Simulation summary

## cubic AlN (F-43m), in shear on (111) along [11-2], other stresses relaxed
r²SCAN results
ε_⊥ (normal to the slip plane) at shear strain γ = 21%: -0.8 %
ε_⊥ (normal to the slip plane) at shear strain γ = 24.5%: -1.2 %
ε_⊥ (normal to the slip plane) at shear strain γ = 28%: -1.6 %
ε_⊥ (normal to the slip plane) at shear strain γ = 31.5%: -1.9 %
ε_⊥ (normal to the slip plane) at shear strain γ = 35%: -2.3 %
ε_⊥ (normal to the slip plane) at shear strain γ = 38.5%: -2.6 %

## vitreous Zr2Al2O7, reaction Zr-O + NH3 → Zr-NH2 + H-O of one molecule with one Zr-O bond, at one 2.02 Å bond picked as typical, with the attacked Zr bonded to 7 O, and the leaving O to 1 Al and 2 Zr at angles of 106° and 121° to the bond
r2SCAN+rVV10 results
remark: a learned potential made the glass; other bonds change too; includes a lasting rearrangement of the glass
ZPE correction to the energy of the reactant complex (relative to the isolated molecule and pristine glass): 0.12 eV

## monoclinic HfO2, F_O-La_Hf pair, charge -1, spin 1/2, on the O site with 3 Hf at a mean 2.08 Å, about C1 symmetry, nucleus: Hf with 7 O at 2.05 to 2.23 Å, 3.54 Å from the atom with the most spin
DD-PBE0 on HSE06 geometries results
remark: this charge is never the stable one
integrated spin magnetization in the atom's Voronoi volume: 0.011 electrons

## gaseous BMe3(SMe2), name: (dimethyl sulfide)trimethylboron
PBE0-D3(BJ)//ωB97X-D3(BJ) results
remark: not checked against measurements
vertical IE: 9.17 eV
ionization energy (adiabatic): 8.28 eV

## wet chemical oxidation of the In-As bond in InAs (cluster model In(OH)2(H2O)-AsH2) by aqueous H2O2, 3 further explicit waters, etchant at 1 mol/L, multistep oxidation
LC-ωPBE-D3(BJ)/SMD//B3LYP-D4 results
remark: this method missed its lab check; includes the metal's uptake of water; the metal may hold too few waters
Gibbs energy of the intermediate relative to the separated reactants (with the bond whole and no new group other than water on the metal after the oxidant has split, 25 °C): -277.0 kJ/mol
G(TS2) − G(separated reactants) for the In–As bond-breaking step at 25 °C: -268.1 kJ mol⁻¹

## the reaction Ni(tmeda)Cl2* → Ni(tmeda)Cl* + Cl* on Ni/Si-terminated NiSi(111) precovered with 5.2 CH3 per nm², 1.54 nm² cell, tmeda: tetramethylethylenediamine
harmonic transition-state theory on RPBE//rev-vdW-DF2 results
remark: DFT didn't follow the whole path; may be too fast, as any rise to the separated fragments isn't counted; may be bound too weakly, as this method favours another spin; the reactant is unbound in this method, so this means little
log10 of the forward rate constant in s⁻¹ at 200 °C: -3.5
log10 of the forward rate constant in s⁻¹ at 300 °C: -0.6
log10 of the forward rate constant in s⁻¹ at 400 °C: 1.4

## wet chemical oxidation of the Ga-As bond in GaAs (cluster model Ga(OH)2(H2O)-AsH2) by aqueous H2O2, 1 further explicit water, etchant at 1 mol/L, a second alternative to the lowest path found, multistep oxidation
PBE0-D3(BJ)/SMD//B3LYP-D4 results
remark: this method missed its lab check; the metal has fewer neighbors than in many solids, so may react far more easily than its film; the metal may hold too few waters; ωB97M-V's barriers on metals are below measured ones
maximum Gibbs energy rise from the reactants or any minimum to a later transition state at 25 °C: 90.6 kJ mol⁻¹

## SiO2 (amorphous, low density), one NO molecule, at one cell's bottleneck, in a ring of 8 Si and 8 O atoms, centred 2.39 Å from the nearest atom of the undisturbed glass, closest contact N to O 2.58 Å
transition-state theory on r2SCAN+rVV10 results
remark: not checked against measurements; the glass is a bond-switching model; the search can miss sites where the gas takes an electron or reacts; uncertain by an order of magnitude or more; a real film may be far more permeable
log10 of that cell's dilute-gas permeability in mol/(m s Pa) at 25 °C: -20.7
log10 of that cell's dilute-gas permeability in mol/(m s Pa) at 200 °C: -18.7
log10 of that cell's dilute-gas permeability in mol/(m s Pa) at 400 °C: -17.7
log10 of that cell's dilute-gas permeability in mol/(m s Pa) at 900 °C: -16.4

## hydroxylated MgO(111), with 13.1 bridging OH per nm², after replacing 6.6 OH per nm² by F, 0.92 nm² cell
HSE06//r2SCAN+rVV10 results
valence-band maximum (VBM) of the upper half-slab on the absolute vacuum scale: -6.46 eV
LUMO level of the upper half of the slab relative to vacuum: -0.68 eV

## H-occupied O vacancy in amorphous In-Sn oxide with In:Sn = 1:1, mean over sites
HISS results
remark: a learned potential made the glass; not checked against measurements; some of its traps are shallow in r2SCAN, and may ionise in a larger cell; leaves out sites that trap nothing; at some sites another trap is over 1 eV lower
E_c − ε(−/+): -0.57 eV
depth of the ε(+1/-1) transition level below the CBM, after any downhill hop at each charge: -0.88 eV

## H* release from Mo((CH3)3CN)2(N(CH3)2)2* to form Mo(CH3C(CH2)(CH3)N)((CH3)3CN)(N(CH3)2)2* on Mo(321) bearing a coadsorbed O layer of 7.8 atoms per nm², 1.67 nm² cell
harmonic transition-state theory on optB88-vdW//rev-vdW-DF2 results
remark: the same calculation in rev-vdW-DF2 missed its lab check on clean surfaces' barriers; the layer rearranges into a higher form than its reference, and a lower one may exist; it may split as it lands; may be too fast, as any rise to the separated fragments isn't counted
log10 of the forward rate constant in s⁻¹ at 200 °C: 5.2
log10 of the forward rate constant in s⁻¹ at 300 °C: 6.6
log10 of the forward rate constant in s⁻¹ at 400 °C: 7.5

## 4H-SiC (P63mc), B on Si's site next to S on C's site, 4H polytype, charge 0, spin 1/2, on the hexagonal site of C and the hexagonal site of Si, about Cs symmetry, nucleus: C with 4 Si at 1.84 to 1.89 Å, 1.84 Å from the atom with the most spin
HSE results
remark: the cell is far too small for this state; sensitive to the k-mesh
integrated spin magnetization in the atom's Voronoi volume: 0.017 electrons
site-projected net spin of s character (PAW sphere): 0.005 electrons
local p-channel spin population (PAW-sphere projection): -0.005 electrons

## KTaO3 with the perovskite structure, (110) film at +2% biaxial strain, space group Cmm2
DD-PBE0 on r2SCAN+rVV10 geometries results
remark: not checked against measurements
calculated energy gap: 3.8 eV

## reaction Ru(chd)(CO)3* → Ru(cyclo[CH2CHCHCHCHCH])(CO)3* + H* on Al-terminated RuAl(100) precovered with 16.1 H per nm², 1.61 nm² cell, chd: 1,3-cyclohexadiene
optB88-vdW//rev-vdW-DF2 results
remark: the same calculation in rev-vdW-DF2 missed its lab check on clean surfaces' barriers
energy barrier for the surface reaction from the adsorbed initial state: 1.24 eV

## bare W(110), surface W atom (bonded to 10 W, and to 3 C of the adsorbate; 0.1 Å above the adsorbate-free surface's top heavy atom) beside intact adsorbed Mo(C6H6)2, coverage 0.88 per nm²
PBEsol ΔSCF on r2SCAN+rVV10 geometries results
remark: its lab check passed, but had no case like this; partly dissociated, with a bond stretched by over 18%
W 4f7/2 core-level binding energy (CLBE, Fermi-level reference, aligned to one measured peak): 31.28 eV
binding energy offset of the tungsten 4f7/2 photoemission peak from the substrate's own peak: -0.11 eV

## Ti substituting for Si at the (103)[010] symmetric tilt grain boundary in C11b MoSi2, one solute atom per 0.99 nm²
r²SCAN results
remark: not checked against measurements
E_seg at the most stable segregation site, relative to a substitutional site in bulk MoSi2 (negative if bound): -1.50 eV